DFT results

At the r2SCAN meta-GGA level, P42/nmc tetragonal ZrO2 containing 12.5% gadolinium and 12.5% tantalum on the metal sites (zero stress, one Zr24Gd4Ta4O64 special quasirandom structure (SQS)) (remark: not checked against measurements) shows a shortest lattice parameter of the pseudocubic cell of 5.132 Å, an intermediate pseudocubic lattice parameter of 5.146 Å and a largest of the three pseudocubic cell lengths of 5.230 Å.

At the ωB97M-V//ωB97X-D3(BJ) level, gaseous InMe2(NiPr2) (name: (diisopropylamido)dimethylindium) shows a N 2p character of the orbital vacated on vertical ionization of 73 %, a C 2p character of the orbital vacated on vertical ionization of 13 %, an In 5p character of the orbital vacated on vertical ionization of 6 % and an rms radius of the hole orbital for vertical ionization of 1.6 Å.

According to ωB97M-V/C-PCM//B3LYP-D4, the aqueous cleavage of the Sn-O bond of Sn(OH)3-OSn(OH)2CH3 (a cluster model of a tin-oxo resist) by OH⁻ (with 3 extra water molecules treated explicitly, 1 mol L⁻¹ etchant, via hydrolysis) (remark: this method missed its lab check; the metal has fewer neighbors than in many solids, so may react far more easily than its film; the metal may hold too few waters; ωB97M-V's barriers on metals are below measured ones; forms with a further bridge, which can be much lower, were left out) has a Δ‡G at 25 °C (greatest increase from the reactants or any preceding local minimum) of 25.8 kJ mol⁻¹ and a log10 of the pseudo-first-order Eyring rate constant per bond in s⁻¹ at 25 °C and 1 mol/L etchant of 8.3.

According to transition-state theory on r2SCAN+rVV10, the reaction C3H7Cl2Si* + H* → C3H8 + Cl2Si* at a full inhibitor layer of trichloro(propyl)silane (bound by Si(nPr)Cl3 + H* → SiC3H7Cl2* + HCl; 2.5 per nm²) on amorphous HfO2 film surface with an areal OH density of 6.7/nm² (cell footprint 1.19 nm²) (remark: this method missed its lab check on layers' densities and losses; a lower path may exist; one patch of a glass that a learned potential made; the loss may only thin the layer; with estimated vibrations) has a log10 of the net rate per site in s⁻¹ at 150 °C, for this reaction in the absence of competing ones of -15.4, a log10 of the net rate per site in s⁻¹ at 250 °C, for this reaction in the absence of competing ones of -10.0, a log10 of the net rate per site in s⁻¹ at 350 °C, for this reaction in the absence of competing ones of -6.4 and a log10 of the net rate per site in s⁻¹ at 450 °C, for this reaction in the absence of competing ones of -3.8.